the reaction MoO2I2(g) + 2 SiH4(g) → Mo(s) + 2 SiO(g) + 4 H2(g) + 2 I(g)
functional: CCSD(T) with measured sublimation enthalpies
reaction enthalpy at 298 K: 4.22 eV

amorphous InGaZnO4 (a-InGaZnO4), O atom (bonded to 1 In and 3 Ga; 2.63 Å from the defect) at an O vacancy (charge +2; the missing O was bonded to 1 In, 1 Ga and 1 Zn; nearest metals Ga at 2.1 Å, Zn at 2.1 Å, In at 2.5 Å, Ga at 3.0 Å and Zn at 3.4 Å)
functional: r²SCAN
remark: such values missed their lab check; a learned potential made the glass
quadrupole coupling C_Q of ¹⁷O: -2.78 MHz
field-gradient asymmetry η: 0.67

CN adsorbed on Ru(0001) precovered with 3.9 N per nm², 1.02 nm² cell
functional: optB88-vdW//rev-vdW-DF2
remark: the same calculation in rev-vdW-DF2 missed its lab check on clean surfaces; the search may have missed a lower arrangement of the layer
formation energy (against CH4(g), NH3(g) and H2(g)): 2.24 eV
change in adsorption energy from the clean surface (positive if weaker): 0.56 eV

W(110) with a terrace Cl coverage of 0.9 nm⁻², etch step *WO + *Cl → WOCl(g) (the W is an adatom, and takes Cl from the terrace), cell area 1.13 nm²
functional: rev-vdW-DF2//r²SCAN+rVV10
remark: not checked against measurements
reaction energy (to the adsorbed products, before desorption): 0.91 eV
reaction energy (to the adsorbed product in its lowest form found): -0.55 eV

diamond cubic Si (space group Fd-3m), Pt on Si's site next to interstitial O, charge 0, Cs symmetry, local vibrational mode: the highest of 2, an asymmetric Si-O-Si stretch
functional: HSE06 at r²SCAN's lattice
harmonic wavenumber (64-site cell, one k-point): 1102 cm-1

Al(CH3)Br2 adsorbed on Al/Sc-terminated Al3Sc(111)
functional: r²SCAN+rVV10//rev-vdW-DF2
remark: the same calculation in rev-vdW-DF2 missed its lab check; some starts fell apart, so it may be short-lived
adsorption energy (negative if bound): -1.97 eV
formation energy (against Al(s), HBr(g), CH4(g) and H2(g)): -3.52 eV

(0001) face of low quartz (SiO2), initially adsorbate-free and closed by Si–O–Si linkages, with HCl adsorbed to an areal density of 7.0 nm⁻², cell area 1.44 nm²
functional: r²SCAN+rVV10
remark: a rebuilt layer, which a real surface needn't reach; from a provisional projection
mean ICOHP of the intact back bonds to O before the modification (surface Si bonded to 1 Cl of the added atoms): -9.12 eV
mean ICOHP of the intact back bonds to O after the modification (surface Si bonded to 1 Cl of the added atoms): -9.01 eV

gallium phosphide, H-vacancy pair (H_i–V_P), charge-state-specific ground-state geometry
functional: DD-r²SCAN
remark: not checked against measurements
relaxation volume (charge +2, Fermi level at the valence band top): 10.0 Å³
relaxation volume (charge +2, Fermi level at the conduction band bottom): 4.2 Å³
slope of the formation energy with tensile biaxial strain in the (001) plane (charge +2, Fermi level at the valence band top): -65 meV/%
slope of the formation energy with tensile strain under uniaxial stress along [110] (charge +2, Fermi level at the valence band top, minimum over orientations): -37 meV/%
slope of the formation energy with tensile strain under uniaxial stress along [110] (charge +2, Fermi level at the valence band top, maximum over orientations): -26 meV/%

single Zr adatom on L12-Zr3Al(111) with mixed Al/Zr termination, without surface reconstruction
functional: RPBE
remark: the same calculation in r2SCAN missed its lab check on pure metals' adatoms; may include the magnetism of the slab's underside; uses lower magnetic states in which it wasn't relaxed
migration barrier: 0.16 eV
activation energy of diffusion, formation plus migration (stoichiometric crystal at 300 °C): 1.17 eV

gaseous InOCl, name: chlorooxoindium
functional: binary-encounter-Bethe (BEB) theory on Hartree-Fock orbitals with an ωB97M-V threshold
remark: not checked against measurements
peak total electron-impact ionization cross section: 8.86 Å²
electron energy at the peak of the ionization cross section: 80 eV

Rh(CO)4* → Rh(CO)3* + CO* on Rh(111) with 4.0 CO/nm² preadsorbed, A = 1.01 nm²
functional: r²SCAN+rVV10//rev-vdW-DF2
remark: the same calculation in rev-vdW-DF2 missed its lab check on clean surfaces' barriers; the slab's lower magnetic state isn't used
reverse activation barrier from the separately adsorbed products: 0.76 eV

SiCl2F2(a) → SiClF2(a) + Cl(a) on the Si-terminated (111) face of CoSi2
functional: r²SCAN+rVV10//rev-vdW-DF2
remark: the same calculation in rev-vdW-DF2 missed its lab check
activation barrier from the adsorbed reactant: 1.00 eV
energy of the transition state relative to the gas-phase reactant: 0.65 eV

[Co(C5H7O2)(H2O)4]2+ in water, octahedral, quintet, ligand bound by 2 carbonyl O; ligand, in any protonation state: acetylacetonate
functional: B3LYP-D4/C-PCM with no outer waters
remark: a ligand is largely a radical, so the oxidation state is only formal
highest harmonic wavenumber: 3824 cm-1

HF* → F* + H* on Co(0001)
functional: harmonic transition-state theory on rev-vdW-DF2
remark: this method missed its lab check on barriers
log10 of the forward rate constant in s⁻¹ (200 °C): 8.1
log10 of the forward rate constant in s⁻¹ (300 °C): 8.7
log10 of the forward rate constant in s⁻¹ (400 °C): 9.1
log10 of the backward rate constant in s⁻¹ (300 °C, per site at unit coverages): 2.5
log10 of the reaction probability per collision from the gas (300 °C): -3.4

Ca-substituted Pbca HfO2 (3.12% of cation sites) carrying both compensating (1.56%) and uncompensated (1.56%) vacancies on the O sublattice, unstressed, disorder represented by a single Hf31CaO62 quasirandom cell
functional: r²SCAN+rVV10
remark: not checked against measurements
shortest edge of the pseudocubic cell: 4.992 Å
middle edge of the pseudocubic cell: 5.060 Å
longest edge of the pseudocubic cell: 5.220 Å

a-InGaZnO (In:Ga:Zn = 3:1:2), Zn atom (neighbours O at 1.85, 1.87 and 1.99 Å; nearest metal Zn at 3.10 Å; 1.89 Å from the defect) at an O vacancy (charge +2; the missing O was bonded to 3 In and 1 Zn; nearest metals Zn at 1.9 Å, In at 2.3 Å, In at 2.4 Å, In at 2.6 Å and In at 3.4 Å)
functional: r²SCAN
remark: not checked against measurements; a learned potential made the glass; includes a lasting rearrangement of the glass; without the cell's charged background, about 0.2 eV higher per unit of positive charge; with the core hole its sign may differ
initial-state Zn 1s binding-energy shift (relative to its element's mean in the defect-free film): 0.87 eV
initial-state Zn 1s binding-energy shift (relative to the same atom without the defect): 0.76 eV

B-Ta2O5 (space group C2/c), Ag on Ta's site
functional: G0W0@r²SCAN + r²SCAN relaxation energies
remark: less sure for a partly filled d or f shell; the host's gap is unsure; not converged with the cell's size; not checked against measurements
transition level above valence band (0/-1): 1.12 eV
transition level above valence band (-3/-4): 3.15 eV

(110) ZnF2, ligand transfer F* + SiCl4 → Cl* + SiFCl3, which hands Cl to a top Zn atom (originally bonded to 5 F), cell area 1.65 nm²
functional: rev-vdW-DF2//r²SCAN+rVV10
remark: r2SCAN+rVV10 missed its lab check on barriers
activation barrier (from the adsorbed state): 0.61 eV
transition-state energy (relative to the separated reactants): 0.00 eV
reverse barrier (from the adsorbed products): 0.77 eV
overall barrier (largest rise from any state to a later one, desorption included): 0.61 eV

a-InGaZnO (In:Ga:Zn = 2:1:1), H on metal at interstitial H (charge -1)
functional: LAK on r²SCAN geometries
remark: such values missed their lab check, which had only other elements; a learned potential made the glass; some sites include a lasting rearrangement of the glass; most sites probably have a lower form
size of the quadrupole coupling C_Q of ²H (mean over the 5 sites where it's bonded to 1 In and 1 Ga): 0.054 MHz
size of the quadrupole coupling C_Q of ²H (mean over the 5 sites where it's bonded to 1 In and 1 Zn): 0.060 MHz

reaction Ru(cyclo[CCHCHCHCH])(Cp)* → Ru(Cp)* + cyclo[CCHCHCHCH]* on Al-terminated RuAl(100)
functional: harmonic transition-state theory on rev-vdW-DF2
remark: this method missed its lab check on barriers
log10 of the forward rate constant in s⁻¹ (200 °C): 6.0
log10 of the forward rate constant in s⁻¹ (300 °C): 7.3
log10 of the forward rate constant in s⁻¹ (400 °C): 8.1
log10 of the backward rate constant in s⁻¹ (300 °C, per site at unit coverages): 6.9

C (space group Fd-3m), in tension along [211], other stresses relaxed
functional: r²SCAN
volume change (at 1% tensile strain): 0.9 %
volume change (at 2.5% tensile strain): 2.2 %
volume change (at 5% tensile strain): 4.5 %
volume change (at 7.5% tensile strain): 6.8 %
volume change (at 10% tensile strain): 9.1 %
volume change (at 12.5% tensile strain): 11.4 %

a-InGaZnO (In:Ga:Zn = 1:3:2), In atom (neighbours O at 2.14, 2.24, 2.25, 2.28, 2.28 and 2.30 Å; nearest metal In at 3.33 Å; 5.19 Å from the defect) at an O vacancy holding one H (charge 0; as H on metal; the missing O was bonded to 2 Ga and 1 Zn; nearest metals Ga at 1.8 Å, Ga at 1.9 Å, Zn at 2.6 Å, Ga at 3.5 Å and Zn at 3.6 Å)
functional: LAK on r²SCAN geometries
remark: not checked against measurements; a learned potential made the glass; the isotropic part lacks core polarization; this form is never the stable one in HSE06
isotropic ¹¹⁵In hyperfine coupling: 42.7 MHz
principal ¹¹⁵In hyperfine value (smallest in size): 42.0 MHz
principal ¹¹⁵In hyperfine value (middle in size): 42.1 MHz
principal ¹¹⁵In hyperfine value (largest in size): 43.9 MHz

fluorinated β-Ga2O3(010), with 11.6 F per nm², reaction Ga* + F* + HNMe2(g) → Ga(NMe2)* + HF(g) at a top Ga atom (originally bonded to 3 F and 2 O), 1.37 nm² cell
functional: rev-vdW-DF2//r²SCAN+rVV10
remark: not checked against measurements; the surface is metastable, as it has a lower form
reaction energy of the ligand's uptake: -0.56 eV

aqueous [WO2(C4H4O6)(OH)]⁻, distorted octahedral, singlet, ligand bound by 1 alcohol O and 2 carboxyl O, protonated at alcohol O and carboxyl O; ligand, in any protonation state: L-tartrate
functional: B3LYP-D4/C-PCM with no outer waters
bond length from W to the ligand's alcohol O: 1.958 Å
shortest bond length from W to the ligand's carboxyl O: 2.197 Å
longest bond length from W to the ligand's carboxyl O: 2.554 Å
shortest bond length from W to oxo: 1.738 Å
longest bond length from W to oxo: 1.746 Å
bond length from W to hydroxide: 1.927 Å

gaseous AuMe3, name: trimethylgold
functional: PBE0-D3(BJ)//ωB97X-D3(BJ)
remark: not checked against measurements
vertical ionization energy: 8.44 eV
adiabatic ionization energy: 8.00 eV
vertical electron affinity: 0.88 eV
adiabatic electron affinity: 1.19 eV
anion vertical detachment energy: 1.52 eV

(0001) face of beta-Si3N4 carrying 6.0 NH2 and 6.0 NH groups per square nanometer, etch step (*N)2SiF2 + HCOOH(g) → (*N)SiF2(OCHO) + *NH (HCOOH breaking the Si-N back bond; once the site has reacted with 1 HF; the site also has a dative bond to *NH2), in-plane cell area of 1.50 nm²
functional: r²SCAN+rVV10
remark: other bonds change too
zero-point correction to the reaction energy (from the separated reactants to the product): 0.02 eV

*HCN → *CN + *H on t-WSi2(112) (tetragonal phase, Si-terminated)
functional: harmonic transition-state theory on rev-vdW-DF2
remark: this method missed its lab check on barriers
log10 of the backward rate constant in s⁻¹ (300 °C, per site at unit coverages): 1.3
log10 of the reaction probability per collision from the gas (300 °C): -0.7

SiHN(C(CH3)(NCH3))(CH3) surface species on iridium (111)
functional: rev-vdW-DF2
shortest bond from adsorbate N to surface Ir: 2.09 Å
shortest bond from adsorbate Si to surface Ir: 2.30 Å
longest C-N bond length within the adsorbate: 1.49 Å
C-C bond length within the adsorbate: 1.50 Å
N-Si bond length within the adsorbate: 1.94 Å
Si-H bond length within the adsorbate: 1.51 Å

HfSiO4-on-silicon system with (001) substrate orientation, Si atom (bonded to 3 Si at 2.29 to 2.38 Å; 0.0 Å from the defect's centre; 1.0 Å into the Si from the interface) at a Si dangling bond (backed by three Si) (charge +1; 1.0 Å into the Si from the interface) in a stack
functional: HSE06
remark: one small model of the interface
intrinsic-atomic-orbital (IAO) charge of Si (ground state): 0.24 e

HZO (space group Pc, #7), Hf vacancy (VHf), polar orthorhombic phase, Hf and Zr in alternate (001) planes, charge -1, spin 1/2, about C1 symmetry, nucleus: Hf with 7 O at 2.08 to 2.29 Å, 2.98 Å from the atom with the most spin
functional: DD-PBE0 on HSE06 geometries
remark: the state is in doubt; the isotropic part lacks core polarization
isotropic ¹⁷⁷Hf hyperfine coupling a: 25.9 MHz
axial ¹⁷⁷Hf hyperfine coupling b (A∥ = a + 2b): 3.82 MHz

the first transition state in the aqueous cleavage of the Si-Si bond of Si(SiH3)3-SiH3 (a cluster model of silicon) by HF2⁻, 3 further explicit waters, etchant at 1 mol/L, associative path; at this point: Si-F forms and 2 H transfers
functional: ωB97M-V/SMD//B3LYP-D4
Si-Si Wiberg bond order (bond to the leaving group): 0.97
intrinsic atomic orbital charge on the central Si: 0.11 e
intrinsic atomic orbital charge on the leaving Si: 0.40 e
Si-F Wiberg bond order (forming bond): 0.19

Co on free-standing graphene with an N_4 divacancy (N substituting rim carbons)
functional: rev-vdW-DF2 on r²SCAN+rVV10 geometries
remark: the same calculation in r2SCAN+rVV10 missed its lab check
binding energy (at its deepest site, against the free atom, positive if bound): 7.78 eV
energy relative to an adatom on the pristine sheet (at its deepest site): -7.00 eV